Rb-Au compound RbAu5 in P6/mmm, No. 191
functional: r²SCAN
nearest neighbours (Au–Au): 2.80 Å
nearest neighbours (Rb–Au): 3.37 Å

Lu2HgO4 (lutetium mercury oxide) in C2/m, No. 12
functional: r²SCAN
nearest neighbours (Hg–O): 1.99 Å
nearest neighbours (Lu–O): 2.16 Å

BaCuAs in P213
functional: r²SCAN+rVV10
nearest neighbours (Cu–As): 2.42 Å
nearest neighbours (Ba–As): 3.26 Å

La-Ni-Sn compound La2NiSn3 in Pmm2, No. 25
functional: r²SCAN
nearest neighbours (Ni–Sn): 2.48 Å
nearest neighbours (Sn–Sn): 2.83 Å
nearest neighbours (La–Ni): 3.21 Å
nearest neighbours (La–Sn): 3.28 Å

CsLiNpS3 in Cmcm
functional: r²SCAN+rVV10
nearest neighbours (Li–S): 2.39 Å
nearest neighbours (Np–S): 2.71 Å
nearest neighbours (Cs–S): 3.53 Å

Mg(H2SO4)2(HSO4)2 in P21/c, No. 14
functional: r²SCAN+rVV10
nearest neighbours (H–O): 1.00 Å
nearest neighbours (S–O): 1.44 Å
nearest neighbours (Mg–O): 2.02 Å

Y-Rh-Ga compound YRh2Ga2 in I4/mmm, No. 139
functional: r²SCAN
nearest neighbours (Rh–Ga): 2.44 Å
nearest neighbours (Y–Ga): 3.23 Å

Nb6RhC4 (niobium rhodium carbide) in Cmcm, No. 63
functional: r²SCAN
nearest neighbours (Nb–C): 2.12 Å
nearest neighbours (Nb–Rh): 2.57 Å